Si20.1Y14Sc3.8O52.8N9.3 glass
functional: HSE06
remark: a learned potential made the glass
calculated Eg including tail states: 4.834 eV

Si22.8Y9.5Sr9.1O38.1N20.5 glass
functional: HSE06
remark: a learned potential made the glass
calculated Eg including tail states: 4.146 eV